Computed values

[LAK] NbMoCSi in R3m, No. 160: near-Fermi-level density of states (DOS, window half-width ≈ 0.2 eV) = 0.813 states/eV per atom, average Fermi velocity = 3.680 10⁵ m/s
[r2SCAN] TaPtGe in P4/nmm, No. 129, under 4 GPa: near-Fermi-level density of states (DOS, window half-width ≈ 0.2 eV) = 0.641 states/eV per atom
[PBEsol] Zr2MoN3 in Immm: near-Fermi-level density of states (DOS, window half-width ≈ 0.2 eV) = 0.423 states/eV per atom
[LDA] HfSiC₂ in P6̄m2, No. 187: near-Fermi-level density of states (DOS, window half-width ≈ 0.2 eV) = 0.180 states/eV per atom, average Fermi velocity = 4.738 10⁵ m/s
[LAK] TaCrMo2P4 in Pmm2: near-Fermi-level density of states (DOS, window half-width ≈ 0.2 eV) = 0.422 states/eV per atom
[PW91] RbCuAlN2 in P-4m2 (remark: doubtful: the run may have ended in a false, metastable or unconverged electronic or spin state): near-Fermi-level density of states (DOS, window half-width ≈ 0.2 eV) = 0.694 states/eV per atom, maximum spin magnetic moment on a single atom = 0.000 μB
[optB88-vdW] W3MoC4 in Imm2: near-Fermi-level density of states (DOS, window half-width ≈ 0.2 eV) = 0.158 states/eV per atom
[rev-vdW-DF2] MoReS4 in P-6m2, at 4 GPa: near-Fermi-level density of states (DOS, window half-width ≈ 0.2 eV) = 0.473 states/eV per atom
[PBE] Sb₂GaP₃ in Imm2, No. 44, in the In₂GaP₃ lattice: near-Fermi-level density of states (DOS, window half-width ≈ 0.2 eV) = 0.500 states/eV per atom
[LDA] CoNiPI in P3m1, No. 156: near-Fermi-level density of states (DOS, window half-width ≈ 0.2 eV) = 0.744 states/eV per atom, average Fermi velocity = 2.831 10⁵ m/s
[PBEsol] ordered Ba₀.₅Sr₀.₅CrO₃ in Fm3̄m, No. 225, in the BaSrMo₂O₆ lattice: near-Fermi-level density of states (DOS, window half-width ≈ 0.2 eV) = 0.782 states/eV per atom, spin polarization near the Fermi level = 99.92 %, maximum spin magnetic moment on a single atom = 1.936 μB
[PBE] Nb2VN3 in P-3m1, at 3 GPa: near-Fermi-level density of states (DOS, window half-width ≈ 0.2 eV) = 0.594 states/eV per atom
[PBEsol] Ru2FeSn in Fm-3m: near-Fermi-level density of states (DOS, window half-width ≈ 0.2 eV) = 0.654 states/eV per atom, average Fermi velocity = 3.414 10⁵ m/s, spin polarization near the Fermi level = 56.64 %, shear modulus (VRH average) = 95.52 GPa, VRH Young's modulus = 251.0 GPa, stiffness matrix element C11 = 319.4 GPa
[r²SCAN+rVV10] H2CoO2 in P-3m1, +1.6% biaxial strain in the (0001) plane, other dimensions held (remark: doubtful: the average over energy may be far from the value at the Fermi level itself, and can even change the other way): near-Fermi-level density of states (DOS, window half-width ≈ 0.2 eV) = 1.054 states/eV per atom
[r2SCAN] CdSbSnBr in Pmmn, No. 59, under uniaxial strain of +1.5% in the [010] direction: near-Fermi-level density of states (DOS, window half-width ≈ 0.2 eV) = 0.241 states/eV per atom
[PBEsol] La2CoAlO6 in P4/mmm: near-Fermi-level density of states (DOS, window half-width ≈ 0.2 eV) = 0.366 states/eV per atom, spin polarization near the Fermi level = -73.06 %